Calculated properties

1. Pt7Ni (Fm-3m): r²SCAN+rVV10 (remark: doubtful) net moment 0.40 μB per atom
2. orthorhombic Al2GaMn6Si3 (Immm, No. 71): DFT-LDA net moment 0.92 μB per atom
3. tetragonal GaMnSn (I4mm, No. 107), (001) biaxial strain, ε = +1.5%: hybrid DFT (HSE06) net moment 0.00 μB per atom
4. monoclinic FeNi10Pt (C2/m, No. 12), ε_[010] = -2.4%, uniaxial: HISS net moment 1.05 μB per atom
5. orthorhombic CuO2 (Immm, No. 71): DFT (PBEsol) net moment 0.21 μB per atom
6. spinel Fe2O4Pb: PBEsol+U (remark: not the ground state) net moment 1.43 μB per atom
7. CaFe2Al3 (P4/mmm): DFT (r2SCAN) net moment 0.76 μB per atom
8. tetragonal CoFeNi2 (P4/mmm, No. 123), (001) biaxial strain, ε = +1%: DFT (PBEsol) net moment 1.39 μB per atom